Simulation summary

Task: estimate the rVV10 result for C4H4I2ZnN2 (Imma, #74).
Answer: heat of formation -0.19 eV/atom

Q: What does GGA-PBEsol give for InMg2NaSe4 (Aem2, #39)?
A: The heat of formation is -0.95 eV/atom.